## BaIn4GeSi2 (P4/mmm)
optB88-vdW results
E_f: -0.03 eV per atom

## orthorhombic TaW₂MoAs₄ (Pmm2)
r²SCAN results
E_f: -0.16 eV per atom

## Nb4Si3GeS4 (I-42m)
HSE06+D3(BJ) results
remark: doubtful: it includes the strain energy of another functional's geometry
E_f: -0.89 eV per atom

## orthorhombic ordered GaP₀.₂Sb₀.₈ (Imm2)
PET-MAD-S 1.6 (machine-learned potential) results
E_f: -0.26 eV per atom